compound & method & remark & result & lab value \\
\hline
P63mc AlN(11-20) on Fm-3m Pd(111) & r²SCAN+rVV10 & this method missed its lab check & film-normal component of the film material's bulk static dielectric tensor 7.74; bulk high-frequency dielectric constant of the film material along the film normal 4.19 & - \\
YIr2 on AlN(10-10) & DFT (r2SCAN) & - & energy per unit interface area 2.06 J/m2 & - \\
ZrNI homobilayer & r²SCAN+rVV10 & this method failed a lab check: normal stiffness & layer-breathing force constant per unit area (K$_{z}$) 37.1 GPa/nm & - \\
Rh$_{2}$Sn–AlN(0001) interface & DFT (r2SCAN) & - & energy per unit interface area 2.23 J/m2 & - \\
crystalline Hf$_{3}$TaN$_{4}$ deposited on a-Al$_{2}$O$_{3}$, with 7 O/nm² at the interface & DFT (r2SCAN) & a learned potential made the glass; this method failed its lab check & effective work function of the metal on the dielectric 4.420 eV & - \\
Pd–Ga$_{2}$AsSb(110) interface & DFT (r2SCAN) & - & energy per unit interface area -2.10 J/m2 & - \\
ZrGe on InGaAs2(110) & r²SCAN with HSE06 band edges & this method failed its lab check & n-type SBH -0.10 eV; p-type SBH 0.62 eV & - \\
hexagonal BN(0001)/BaAl$_{2}$O$_{4}$(0001) heterojunction & r²SCAN+rVV10 with HSE06 band edges & - & valence band offset (film relative to the substrate) -0.11 eV; conduction band offset (film relative to the substrate) -0.23 eV & - \\
La$_{2}$Zr$_{2}$O$_{7}$(110)/XeIF$_{7}$(112) heterojunction & r²SCAN+rVV10 with HSE06 band edges & - & valence band offset (film relative to the substrate) 2.07 eV; conduction band offset (film relative to the substrate) 2.92 eV & - \\
TiSi–O-terminated diamond(110) interface & r²SCAN with HSE06 band edges & this method failed its lab check & n-type SBH 3.27 eV; p-type SBH 2.02 eV & - \\
a-Ho$_{0.6}$Al$_{0.4}$O$_{1.5}$/GaN & dielectric-dependent PBE0 & a learned potential made the glass; 4f levels left out & calculated insulator band gap 6.140 eV & - \\
Cu(111) on GaN(10−10) (wurtzite structure) & r²SCAN+rVV10 with HSE06 band edges & - & n-type SBH 1.51 eV & Cu on GaN: Schottky barrier for electrons 0.85 eV (XPS) \\
Ni$_{3}$Si–c-BN(110) interface & DFT (r2SCAN) & - & energy per unit interface area 3.85 J/m2 & - \\
ScSb on GaAs(001) & r²SCAN with HSE06 band edges & this method failed its lab check & n-type SBH 0.58 eV; p-type SBH 0.64 eV & - \\
tetragonal MoO$_{2}$(100) deposited on TaON(100) & r²SCAN+rVV10 with HSE06 band edges & this method failed a lab check: a barrier's change between two metals on one substrate & n-type SBH 1.13 eV; p-type SBH 1.95 eV & - \\
cubic ZnS(110) on a BaSrTi$_{2}$O$_{6}$(100) [perovskite (110)] substrate & r²SCAN+rVV10 & - & work of separation (WoS) 0.98 J/m2; shortest interfacial contact distance 2.02 Å; interfacial dipole 1.83 eV & - \\
Pmmn CuTe(001) on Amm2 BaTiO3(100) & r²SCAN+rVV10 & this method failed a lab check: work of separation & work of separation (WoS) 0.42 J/m2 & - \\
amorphous ZrO2 on GaAs & DFT (r2SCAN) & a learned potential made the glass; this method failed its lab check & insulator density 5.262 g/cc; ion-clamped dielectric constant of the insulator 4.525 & - \\
ErPt$_{3}$–AlGaN$_{2}$(0001) interface & r²SCAN with HSE06 band edges & this method failed its lab check; 4f levels left out & n-type SBH 1.92 eV; p-type SBH 2.27 eV & - \\
YAu–GaAs(001) interface & DFT (r2SCAN) & - & energy per unit interface area -0.51 J/m2 & - \\
Al0.75Ga0.25Sb/InAs on InAs(001) & HSE06 + SOC & - & conduction band offset (second layer relative to the first layer) -1.349 eV; valence band offset (first layer relative to the second layer) 0.336 eV; calculated energy gap of the first layer 1.313 eV; calculated energy gap of the second layer 0.300 eV & - \\
a-Nb$_{0.9}$Er$_{0.1}$O$_{1.75}$N$_{0.44}$/4H-SiC & r²SCAN with hybrid band edges & a learned potential made the glass; 4f levels left out & valence band offset (semiconductor relative to the insulator) 1.254 eV & - \\
largely disordered Al$_{3}$Ru deposited on a-HfO$_{2}$, with 2 O/nm² at the interface & r²SCAN with HSE06 band edges & a learned potential made the glass; doubtful & p-type SBH 4.471 eV & - \\
Cr$_{3}$Ga–GaN(000-1) interface & r²SCAN with HSE06 band edges & this method failed its lab check & n-type SBH 1.08 eV; p-type SBH 2.07 eV & - \\
Cu$_{3}$Sn(100) on a ScAlO$_{3}$(001) substrate & r²SCAN+rVV10 & - & shortest interfacial contact distance 2.02 Å; interfacial dipole 0.46 eV & - \\
P-3m1 Ta2C(0001) on P63/mmc BN(0001) & r²SCAN+rVV10 & this method failed a lab check: work of separation & work of separation (WoS) 0.80 J/m2 & - \\
TiO$_{2}$(112) [I4$_{1}$/amd]/BaSrTi$_{2}$O$_{6}$(110) [perovskite (100)] heterojunction & r²SCAN+rVV10 with HSE06 band edges & - & valence band offset (film relative to the substrate) -0.29 eV; conduction band offset (film relative to the substrate) 0.00 eV & - \\
Ni$_{2}$Ga$_{3}$–O-terminated diamond(001) interface & DFT (r2SCAN) & - & energy per unit interface area -2.19 J/m2 & - \\
Yb$_{3}$Si$_{5}$–AlP(001) interface & r²SCAN with HSE06 band edges & this method failed a lab check: a barrier's change between two contacts on one III–V crystal; this method failed a lab check: a barrier's change between two nitrides or other such compounds on Si or Ge & n-type SBH 0.27 eV; p-type SBH 1.99 eV & - \\
P42/m PdS(001) on Pmn21 Te2SO7(010) & r²SCAN+rVV10 with HSE06 band edges & - & valence band offset (film relative to the substrate) 3.68 eV; conduction band offset (film relative to the substrate) -0.26 eV & - \\
amorphous Si0.9Ta0.1O1.76N0.2 on InAs & DFT (r2SCAN) & a learned potential made the glass; this method failed its lab check & insulator density 2.777 g/cc; ion-clamped dielectric constant of the insulator 2.372 & - \\
TiSi(110) deposited on polar orthorhombic ZrO$_{2}$(110) & r²SCAN+rVV10 with HSE06 band edges & this method failed a lab check: a barrier's change between two metals on one substrate & n-type SBH 1.66 eV; p-type SBH 3.84 eV & - \\